Simulation summary

[r²SCAN+rVV10] CaGeCl4 [C2, #5]: enthalpy of formation = -1.83 eV atom⁻¹
[r²SCAN+U] MnTiO4 [Cccm]: manganese electric field gradient (V_zz) = 1.45 ×10²¹ V/m², Mn quadrupolar asymmetry parameter η_Q = 0.52, absolute value of the nuclear quadrupole coupling constant of manganese = 11.6 MHz, frequency of the uppermost Mn NQR line = 3.32 MHz, titanium electric field gradient (V_zz) = 4.51 ×10²¹ V/m², Ti quadrupolar asymmetry parameter η_Q = 0.64